DFT results

When an O vacancy near the interface of SiO2 on 4H-SiC(1-100) (0.3 Å into the amorphous SiO2 from interface 2, at a site bonded to 2 Si) is calculated with HSE06 (remark: one site in one model; this method missed its lab check), the isotropic Si-29 hyperfine coupling constant of the atom with the largest spin density, charge state +1 is -167.1 MHz.
We ran r²SCAN with HSE06 band edges on arsenic substituting for oxygen in alpha-Al$_2$O$_3$ (space group R$\bar{3}$c) (chemical potentials referenced to the elemental phases) (remark: not checked against measurements) and found that its defect formation energy E^f for a mid-gap Fermi level is 12.64 eV and its equilibrium charge state for a mid-gap Fermi level is 0.00 e.
When oxygen substituting for phosphorus complexed with an indium-site vacancy in InP (ground-state structure at each charge state q) is calculated with DD-r²SCAN, the E(-1/-2) - E$_{VBM}$ is 0.71 eV, the pressure coefficient of the (-1/-2) transition level relative to the valence band maximum is -29 meV/GPa and the pressure coefficient of the (-1/-2) transition level relative to the conduction band, as depth below the CBM is 116 meV/GPa.
We ran r2SCAN on Ce-doped polar orthorhombic (Pca2_1) HfO$_2$ with Ce on 6.25% of cation sites, the dopants filling adjacent cation planes normal to the polar phase's c axis in turn (unclamped Hf$_{30}$Ce$_2$O$_{64}$ supercell, homogeneous polarization inversion that interconverts the polar and nonpolar layers) (remark: the same calculation in r2SCAN+rVV10 missed its lab check; another path to the same state is lower; real films switch at far lower fields) and found that its theoretical intrinsic coercivity from the steepest slope of the polarization-reversal path, forward is 13.4 MV/cm and its backward-switching intrinsic E$_c$, from the steepest gradient of the energy–polarization path is 14.7 MV/cm.
When a vacuum-separated HfO$_2$ (211) slab containing 4 cation planes and constructed from the antipolar orthorhombic structure (space group Pbca) (indexed with a = 10.0 Å, b = 5.2 Å, c = 5.0 Å, no adsorbates) is calculated with one-shot HSE06 on r²SCAN+rVV10 orbitals and geometries (remark: not checked against measurements), the surface formation energy (mean of both faces) is 1.2 J/m², the energy with respect to the bulk monoclinic (P21/c) phase is 489.3 meV per cation and the relative energy of the parent bulk polymorph, referenced to bulk monoclinic P21/c is 56.9 meV per cation.
When an O atom (bonded to 3 In and 1 Zn; 3.00 Å from the defect) at an O vacancy holding one H (charge -1; as H on metal; the missing O was bonded to 2 In and 2 Zn; nearest metals In at 1.6 Å, In at 1.9 Å, In at 2.5 Å, Zn at 2.5 Å and Zn at 2.8 Å) in amorphous In-Ga-Zn-O (In:Ga:Zn = 5:1:6) is calculated with HSE06 on r²SCAN geometries (remark: such values missed their lab check; a learned potential made the glass; it may ionize in a larger cell; metals trap two of the electrons, and in HSE06 such forms are almost never as stable as charge +1; includes a lasting rearrangement of the glass; the sign means little, as η is near 1), the ¹⁷O quadrupolar coupling constant C_Q is 2.60 MHz.
We ran HISS + transition-state theory with a kT/h prefactor on a regular In-O bond near the interface of amorphous Al$_2$O$_3$ on cubic bixbyite (Ia3̄) In$_2$O$_3$(001) (0.6 Å into the bixbyite In2O3 from interface 2, total charge 0, reaction: In-O + H2O → In-OH + H-O) (remark: one path at one site in one model; not checked against measurements) and found that its base-10 logarithm of the reverse rate constant (s⁻¹) including zero-point energy at 125 °C is 10.7 and its base-10 logarithm of the reverse rate constant (s⁻¹) including zero-point energy at 400 °C is 11.8.
When gaseous TiCl(NMe2) (name: chloro(dimethylamido)titanium) is calculated with B2GP-PLYP-D3(BJ)//ωB97X-D3(BJ) (remark: the singlet is spin-contaminated, so the true gap is probably about twice this), the ΔE(triplet → singlet) excluding zero-point energy is 0.40 eV.
When non-polar orthorhombic (Pbcn) HfO2 with Al on 12.5% of the cation sites and compensating vacancies on 3.12% of the O sites, with the dopants filling adjacent cation planes in turn, normal to the polar phase's a axis (Hf$_{28}$Al$_4$O$_{62}$ cell at its equilibrium lattice parameters) is calculated with r²SCAN+rVV10, the average Bader charge of Al is 2.59 e, the average Bader charge of Hf is 2.73 e and the average Bader charge of O is -1.40 e.
We ran HSE06 on a Ge dangling bond (backed by two Ge and one Si) with added H near the interface of SiO2 on relaxed Si0.25Ge0.75(001) (distance from interface 2 into the Si$_{0.25}$Ge$_{0.75}$: 0.5 Å) (remark: one site in one model; a lower structure may be missing; this method missed its lab check) and found that its passivation energy referenced to molecular H$_2$ (negative = exothermic, E$_F$ at mid-gap of Si$_{0.25}$Ge$_{0.75}$) is -0.60 eV.
We ran optB88-vdW//rev-vdW-DF2 on the reaction CH3CH(CH2)CH3* → CH3C(CH2)CH3* + H* on Al-terminated Al3Ta(110) (remark: the same calculation in rev-vdW-DF2 missed its lab check) and found that its intrinsic activation energy of the surface step, from the adsorbed reactant is 0.94 eV.
When BF$_3$ adsorbed on F-terminated Si(100)-(2×1) with one F per dimer atom (molecular adsorbate, areal density 0.85 nm⁻²) is calculated with rev-vdW-DF2//r²SCAN+rVV10 (remark: not checked against measurements), the adsorption energy (negative if bound) is -0.25 eV.
We ran HSE06 on F on C's site next to interstitial F in 4H-SiC (space group P63mc) (4H polytype, charge +1, spin 1/2, on the quasi-cubic site of C, about C1 symmetry, nucleus: Si with 4 C at 1.89 to 1.91 Å, 3.26 Å from the atom with the most spin) (remark: probably depends on the cell's size; the isotropic part lacks core polarization) and found that its A$_{iso}$(²⁹Si) is -131 MHz and its ²⁹Si anisotropic hyperfine parameter b (with A∥ = a + 2b) is -0.48 MHz.
We ran PBE0-D3(BJ) on the gas-phase reaction Ti(NMe2)4(NMe3) → Ti(NMe2)4 + NMe3 (remark: a ligand is only loosely held) and found that its Ti-N bond length to the leaving ligand in the reactant is 4.472 Å, its total Mayer-Wiberg bond order to the leaving ligand is 0.00, its Bader fragment charge of the leaving ligand before dissociation is 0.00 e and its D$_e$ to unrelaxed fragments is 26 kJ/mol.
When aluminum substituting for silicon complexed with fluorine substituting for oxygen in α-quartz SiO$_2$ (defect charge 0, C1 point symmetry) is calculated with PBEsol at r²SCAN's lattice, the interatomic distance d_Al–O from the defect Al, averaged over 3 adjacent O atoms is 1.700 Å and the d(F–Si) at the defect is 1.664 Å.
When NiAl (space group Pm-3m) (in shear on (123) along [-1-11], other stresses relaxed) is calculated with r2SCAN, the strain along the plane normal under 21% shear is 4.5 %, the strain along the plane normal under 24.5% shear is 5.1 %, the strain along the plane normal under 28% shear is 5.6 %, the strain along the plane normal under 29.8% shear is 5.8 %, the strain along the plane normal under 31.5% shear is 5.9 % and the strain along the plane normal under 35% shear is 6.1 %.
When the reaction Si-C + H2 → Si-H + H-C of one molecule with one Si-C bond in a-SiCN:H (39 at.% H, Si$_{36}$N$_{22}$C$_{28}$H$_{54}$) (one site chosen for a low-lying product: 1.89 Å bond, attacked Si with 1 H, 1 N and 2 C neighbors, leaving C with 1 H and 3 Si neighbors, angles to the bond 90°, 110° and 146°) is calculated with r²SCAN+rVV10 (remark: barely checked against measurements; the glass is a bond-switching model; probably about 0.2 eV too low, to judge by coupled cluster on molecules), the energy of the activated complex relative to the free gas and the bare glass is 2.22 eV and the E$_a$ (from the molecule's lowest state next to the bond) is 2.32 eV.
When an O atom (bonded to 3 In and 1 Zn; 2.80 Å from the defect) at an O vacancy holding one H (charge +1; as H on metal; the missing O was bonded to 1 In and 3 Zn; nearest metals Zn at 2.0 Å, In at 2.1 Å, Zn at 2.4 Å, Zn at 2.5 Å and Zn at 3.4 Å) in amorphous In-Ga-Zn oxide (In:Ga:Zn = 3:1:2) is calculated with HSE06 on r²SCAN geometries (remark: such values missed their lab check; a learned potential made the glass), the ¹⁷O quadrupolar coupling constant C_Q is -3.11 MHz.
When the step MoCl$_2$* + H* → MoCl* + HCl* on Mo$_3$Si(110) with Si termination is calculated with r²SCAN+rVV10//rev-vdW-DF2 (remark: this method puts whole depositions too far uphill), the reaction energy with each species adsorbed separately is 1.14 eV.
We ran ωB97M(2)//PBE0-D3(BJ) on the gas-phase reaction NbHF4 → NbF3 + HF (remark: not checked against measurements; the products need a change of spin) and found that its single-step enthalpy barrier at 298 K is 223.3 kJ/mol.
We ran HSE06 ΔSCF on r²SCAN+rVV10 geometries on a surface Ti atom (bonded to 5 O, and to O of the adsorbate; 0.7 Å below the adsorbate-free surface's top heavy atom) beside the adsorbed product of the step MoO2Cl2 → MoO2Cl* + Cl* on TiO$_2$(101) (anatase, clean surface) (surface concentration Γ = 0.86 nm⁻²) (remark: its lab check passed, but had no case like this; the product may have lower forms; less sure for a transition metal in a compound) and found that its Ti 2p3/2 relative binding energy (substrate line set to zero) is -0.05 eV.
When the production of CF$_3$⁻ plus TeH by dissociative attachment of a free electron to vapor-phase TeH(CF$_3$) is calculated with r²SCAN-D4//ωB97X-D3(BJ) (remark: not checked against measurements), the thermodynamic threshold (T = 0 K) is 0.52 eV.
We ran PBEsol on the band of the bend of NH bonded to two Si (the highest in wavenumber of 4 such; one mode per cell) at the reacting site after the step N-HfCl3* + NH3 → N-HfCl2(NH2)* + HCl (earlier: HfCl4 binds at N-H and loses Cl as HCl) on β-Si$_3$N$_4$(0001) covered with NH$_2$ (6.0 nm⁻²) and NH (6.0 nm⁻²) (slab model with a cell area of 1.5 nm²) (remark: such values missed their lab check in r2SCAN+rVV10; the product may have lower forms) and found that its harmonic vibrational frequency is 1267 cm⁻¹.
When a 5-atom Au cluster on monolayer h-BN (unreacted with the surface) is calculated with rev-vdW-DF2 (remark: the same calculation in r2SCAN+rVV10 missed its lab check), the energy of the heaped or upright form less the flat-lying form is 0.08 eV.
When an isolated pair of neutral Ge and Pb atoms (lowest electronic state found, classical scattering by the repulsive part of the potential, Ge striking Pb at rest, by laboratory energy) is calculated with scalar-relativistic r²SCAN (remark: not checked against measurements), the stopping cross section due to elastic nuclear collisions at 135 eV is 253 eV Å², the stopping cross section due to elastic nuclear collisions at 405 eV is 498 eV Å², the stopping cross section due to elastic nuclear collisions at 1351 eV is 954 eV Å² and the stopping cross section due to elastic nuclear collisions at 4052 eV is 1570 eV Å².
When MoOCl$_4$_ads + AlH$_3$_ads → AlH$_3$Cl_ads + MoOCl$_3$_ads over Mo(110) is calculated with optB88-vdW//rev-vdW-DF2 (remark: this method puts whole depositions too far uphill; a bond is so stretched that an adsorbate may be little more than its pieces), the reaction energy with each species adsorbed separately is -0.56 eV.
We ran LDA on wurtzite GaN co-doped with Ca (16.7% of cation sites) and Ti (16.7% of cation sites) ((0001) epitaxial film, -2% biaxial strain, alloy modeled by one Ga$_{32}$Ca$_8$Ti$_8$N$_{48}$ SQS) (remark: not checked against measurements) and found that its electromechanical coupling coefficient k_t² is 2.0 %.
We ran scalar-relativistic LDA on an isolated pair of neutral Re and Pt atoms (lowest electronic state found, spin-unrestricted) (remark: unlike r2SCAN's) and found that its net number of unpaired electrons at 1.3 Å is 1 and its net number of unpaired electrons at 1.8 Å is 3.
When a free-standing (111) slab, 0.69 nm thick, of Al (space group Fm$\bar{3}$m) (slab of 3 atomic layers, ordered Cl adlayer (7.3 atoms/nm²) on the top surface, 300 K, transport along [1$\bar{2}$1]) is calculated with RPBE on rescaled r²SCAN geometries (remark: not checked against measurements; partly reconstructed from the ideal cut; the adsorbed atoms are so close that they probably repel and overlap), the width-normalised ballistic conductance for a chemical potential shift of -0.2 eV is 12.2 G₀/nm, the width-normalised ballistic conductance for a chemical potential shift of -0.1 eV is 12.6 G₀/nm, the width-normalised ballistic conductance for a chemical potential shift of +0.1 eV is 13.6 G₀/nm and the width-normalised ballistic conductance for a chemical potential shift of +0.2 eV is 13.6 G₀/nm.
When w-Ga$_{0.75}$Sc$_{0.25}$N:Lu with Lu at 4.17% of cation sites (σ = 0, Ga$_{34}$Sc$_{12}$Lu$_2$N$_{48}$ SQS (one configuration), homogeneous P reversal, wurtzite → h-BN-like → inverted wurtzite) is calculated with r2SCAN (remark: the same calculation in r2SCAN+rVV10 missed its lab check; real films switch at far lower fields), the theoretical intrinsic coercivity from the steepest slope of the polarization-reversal path, forward is 24.3 MV/cm and the backward-switching intrinsic E$_c$, from the steepest gradient of the energy–polarization path is 24.1 MV/cm.
When gaseous Ta(OH)2⁻ (triplet, anion of: dihydroxotantalum) is calculated with ωB97X-D3(BJ), the energy of zero-point vibrations is 0.633 eV, the lowest harmonic vibrational frequency is 93 cm⁻¹ and the maximum harmonic vibrational wavenumber is 4014 cm⁻¹.
When an O atom (bonded to 2 Ga and 2 Zn; 3.77 Å from the defect) at interstitial H (charge +1; as a hydroxyl; nearest metals Ga at 2.5 Å, Ga at 2.6 Å, In at 2.9 Å, In at 3.3 Å and Zn at 3.5 Å) in amorphous In-Ga-Zn-O (In:Ga:Zn = 1:3:2) is calculated with r2SCAN (remark: not checked against measurements; a learned potential made the glass; without the cell's charged background, about 0.2 eV higher per unit of positive charge; with the core hole its sign may differ), the initial-state contribution to the O 1s binding energy shift from the average over O atoms in the defect-free film is 0.29 eV and the initial-state O 1s core-level shift (CLS) from the same atom's binding energy in the pristine structure is 0.17 eV.